First-principles data

compound & case & functional & remark & result \\
\hline
SiMe3(OEt) adsorbed on amorphous Si2N2O with 1.7 NH2, 3.4 OH and 3.4 NH per nm² & molecularly adsorbed at 0.85 per nm² & r2SCAN+rVV10 & not checked against measurements; one small patch, and a learned potential made the glass; the surface is metastable, as it has a lower form & adsorption energy (negative if bound) -0.82 eV \\
BF$_3$ on the chlorinated ($\bar{1}$11) surface of monoclinic HfO$_2$, carrying 2.3 terminal and 6.9 bridging Cl per nm² & molecularly adsorbed at 0.76 per nm² & ωB97M-V//r2SCAN+rVV10 & not checked against measurements & adsorption energy (negative if bound) -0.32 eV \\
RuCp2 adsorbed on bare RuO2(110) & molecularly adsorbed at 0.85 per nm² & r2SCAN+rVV10 & this method missed its lab check; the slab's magnetism is unchecked; the slab's magnetism is probably much exaggerated & adsorption energy (negative if bound) -1.26 eV \\
RhF4 adsorbed on Al/Rh-terminated RhAl(110) & - & optB88-vdW//rev-vdW-DF2 & the same calculation in rev-vdW-DF2 missed its lab check & adsorption energy (negative if bound) -6.87 eV; formation energy (against Rh(s), HF(g) and H2(g)) -2.13 eV \\
CH$_3$ adsorbed on a (111) iridium surface already carrying 1.9 ethylcyclopentadienyl ligands per square nanometer & cell cross-section 1.61 nm^2 & r2SCAN+rVV10//rev-vdW-DF2 & the same calculation in rev-vdW-DF2 missed its lab check on clean surfaces & adsorption energy (negative if bound) -2.01 eV \\
atomic O adsorbed on β-Si3N4(0001) with 6.0 Cl and 6.0 NH per nm² & coverage 0.67 per nm² & rev-vdW-DF2//r2SCAN+rVV10 & not checked against measurements; at best metastable, as a reacted form is lower in r2SCAN+rVV10; a bond of the surface opens & adsorption energy (negative if bound) -2.56 eV; adsorption energy (against half a free O2 molecule) 0.52 eV \\
OH on the 0.5 ML threefold-O (2×1) precovered Mo(110) surface & molecularly adsorbed at 0.89 per nm² & rev-vdW-DF2 & not checked against measurements & adsorption energy (negative if bound) -4.28 eV \\
ClF$_3$ on clean MgO(100) & molecularly adsorbed at 0.71 per nm² & r2SCAN+rVV10 & not checked against measurements; at best metastable, as a reacted form is lower in r2SCAN+rVV10 & adsorption energy (negative if bound) -1.93 eV \\